First-principles data

## the reaction AlCl* + H* → Al* + HCl* on Al-terminated Ni2Al3(10-11)
r2SCAN+rVV10//rev-vdW-DF2 results
remark: this method puts whole depositions too far uphill
reaction energy relative to isolated adsorbed species, without coadsorbate interactions: 2.03 eV

## amorphous gallium zinc oxide with an atomic Ga:Zn ratio of 5:1, O atom (bonded to 3 Ga at 1.86 to 1.96 Å) (the highest in coupling of 3 such), non-defective cell, melt-quench realization 8
HSE06 on r2SCAN geometries results
remark: such values missed their lab check; a learned potential made the glass
oxygen-17 quadrupolar coupling C_Q: 6.82 MHz

## polar orthorhombic hafnium oxide [Pca21], O-site F complexed with Hf-site Sc, charge +1, spin 1/2, on the O site with 3 Hf at a mean 2.10 Å, about C1 symmetry, nucleus: O with 3 Hf at 2.06 to 2.14 Å, 2.67 Å from the atom with the most spin
HSE06 results
remark: a lower, rearranged state exists; the electron may be partly the host's own
¹⁷O A-tensor eigenvalue of smallest magnitude: 1.26 MHz
principal component of A(¹⁷O) with the second-largest magnitude: 1.48 MHz
largest-magnitude principal value of the ¹⁷O hyperfine tensor: -19.5 MHz
A_iso^core(¹⁷O): 5.65 MHz

## AlSc [Pm-3m], unsupported 1.86-nm-thick nanosheet with (100) faces, made, 11-atomic-layer slab, Al termination on both surfaces, 300 K, current ∥ [010]
r²SCAN results
remark: not checked against measurements
ballistic conductance per unit width G/W: 9.31 G₀/nm
ballistic conductance per unit area: 0.389 ×10¹⁵ S/m²
(G_bal/A)/(G_bal/A)_bulk: 1.03
σ/σ_bulk in the constant relaxation time approximation with τ = τ_bulk: 1.02

## c-indium oxide, O-site Te, total magnetic moment 1 μB for q = +3 and 0 μB for q = +2, metastable configuration at q = +2
HSE06 results
remark: it has rearranged away from the named sites; one charge is never the lowest (negative U); the host also self-traps holes; such values missed their lab check
0 K emission peak width (FWHM) for capture of a VBM hole by the +2 charge state: 0.39 eV

## interstitial O near the Al2O3/Ge(001) interface, 1.5 Å into the Ge from interface 2, the lower (001) face of Ge against Al2O3, bonded to 2 Ge at charge 0, bonded to 1 Al + 2 Ge at charge -2
HSE06 results
remark: one site in one model
total spin magnetic moment (q = 0): 0.00 Bohr magnetons
O–Ge bond length, the shortest bond of the O atom, in charge state 0: 1.744 Å
IAO charge of the O atom, charge state 0: -0.84 e

## In-Ga-Zn oxide (amorphous, 3:1:1 metal atomic ratio), O atom (of a hydroxyl; neighbours Ga at 1.96 Å (which has 6 O), In at 2.14 Å (5 O); H at 0.981 Å; 0.98 Å from the defect) at an O vacancy holding two H (charge +2; as one H on metal and a hydroxyl; the missing O was bonded to 2 In and 1 Ga; nearest metals Ga at 1.7 Å, In at 2.3 Å, In at 2.9 Å, In at 3.3 Å and Zn at 3.4 Å)
HSE06 on r2SCAN geometries results
remark: such values missed their lab check; a learned potential made the glass; includes a lasting rearrangement of the glass
oxygen-17 quadrupolar coupling C_Q: 6.65 MHz
ηQ: 0.64

## aqueous conversion of [Ce(C2O4)2(OH)(H2O)2]²⁻ (distorted capped trigonal prismatic, doublet, ligand bound by 4 carboxyl O) to [Ce(C2O4)2(OH)]²⁻ (trigonal bipyramidal, doublet, ligand bound by 4 carboxyl O), balanced by liquid water; ligand, in any protonation state: oxalate
LC-ωPBE-D3(BJ)/SMD//B3LYP-D4 with no outer waters results
remark: not checked against measurements
Gibbs energy change under standard-state conditions at 25 °C: -11.9 kJ/mol

## otherwise hydrogen-covered germanium (001)-(2×1) surface, reaction H* + Cl* → HCl(g) (recombinative desorption) at neighbouring atoms of two dimers in one row (Ge-H and Sn-Cl), surface cell area 2.56 nm²
r2SCAN+rVV10 results
change in zero-point energy on reaction to the separated products: -0.06 eV

## gas-phase ion-pair formation e⁻ + PdCp(allyl) → PdCp⁺ + allyl⁻ + e⁻
CCSD(T)//ωB97X-D3(BJ) results
remark: not checked against measurements
thermochemical threshold at 0 K: 9.77 eV

## fourth intermediate in the aqueous cleavage of the Si-O bond of Si(OSiH3)F2-OSiH3 (a cluster model of SiO2) by OH⁻, 6 further explicit waters, etchant at 1 mol/L, associative path; at this point: adduct
ωB97M-V/SMD//B3LYP-D4 results
Si-O Wiberg bond order (bond to the leaving group): 0.54
IAO partial charge of the central Si: 1.88 e
IAO charge on the leaving O: -1.01 e

## Si0.5Ge0.5(100)-(2×1), with one Cl on each dimer atom, Al atom (in C4H10AlO; bonded to O and C, and to Cl of the surface) of reacted AlMe2(OiPr) (split into C4H10AlClO (with Cl from the slab, with no bond to the surface) and CH3 (on Ge)), coverage 0.82 per nm²
r2SCAN+rVV10 results
remark: one random arrangement of the alloy; other products may be lower
aluminum–oxygen bond length: 1.68 Å
aluminum–carbon bond length: 1.93 Å
Al–Cl(surf) bond length: 2.11 Å
height above the topmost non-hydrogen atom of the adsorbate-free surface: 2.8 Å

## silicon-I, substitutional Au complexed with substitutional Bi, charge +1, spin 3/2, about C3v symmetry, nucleus: Si with 4 Si at 2.34 to 2.36 Å, 6.4 Å from the atom with the most spin, mean of 3 alike
HSE06 results
remark: the ground state is unsure; the isotropic part lacks core polarization
²⁹Si Fermi contact term: -2.02 MHz
²⁹Si dipolar hyperfine coupling T (A∥ = a_iso + 2T): -1.29 MHz

## water attack on cluster-modeled Sc2O3 (ScF2(H2O)-OSc(OH)2(H2O)) with Sc-O bond rupture in aqueous solution, pure-water hydrolysis, 3 explicit water molecules added
LC-ωPBE-D3(BJ)/SMD//B3LYP-D4 results
remark: this method missed its lab check; includes the metal's uptake of water; the metal may hold too few waters; forms with a further bridge, which can be much lower, were left out
ΔG(separated reactants → reactant complex) at 25 °C: -82.7 kJ/mol
free energy change from the separate reactants to the Sc-O bond-breaking transition state at 25 °C: -36.9 kJ/mol
G_rel of the product complex (25 °C, reference: infinitely separated reactants): -53.6 kJ/mol

## gaseous LaI2(OH), name: hydroxodiiodolanthanum
binary-encounter-Bethe (BEB) theory on G0W0 levels//ωB97X-D3(BJ) results
remark: not checked against measurements
total ionisation cross section σ_ion for 10 eV electrons: 0.413 Å²
total ionisation cross section σ_ion for 12 eV electrons: 2.95 Å²
total ionisation cross section σ_ion for 15 eV electrons: 6.72 Å²
total ionisation cross section σ_ion for 20 eV electrons: 11.2 Å²
total ionisation cross section σ_ion for 30 eV electrons: 16.2 Å²
total ionisation cross section σ_ion for 50 eV electrons: 19.2 Å²

## PtF6 adsorbate on the Si-terminated (011) surface of PtSi (axis setting b < a < c) precovered with 5.7 Cl atoms per nm², 1.58 nm² surface supercell
RPBE//rev-vdW-DF2 results
remark: the same calculation in rev-vdW-DF2 missed its lab check on clean surfaces; the surface itself rearranges; the layer rearranges into a higher form than its reference, and a lower one may exist; an adsorbed state may be short-lived; it may split as it lands
change in E_ads with respect to the pristine surface (positive = less strongly bound): 2.78 eV